Computed values

## free-standing rhombohedral (R3) HfO2(111) slab with 8 cation layers, hkl for a 5.1 × 5.1 × 5.1 Å cell, adsorbate-free, P+ and P− faces assigned as cut
PBEsol on r²SCAN+rVV10 geometries results
remark: not checked against measurements
energy of the crystal that it was cut from relative to the bulk monoclinic (P21/c) phase: 192.5 meV per cation

## unsupported 6-cation-layer (010) slab cleaved from ferroelectric o-ZrO2 (Pca21), polar along c, each face carrying 2 × 2 F in place of 2 O per 27 Å²
r²SCAN+rVV10 results
remark: not checked against measurements
energy of the crystal that it was cut from relative to the bulk monoclinic (P21/c) phase: 34.8 meV per cation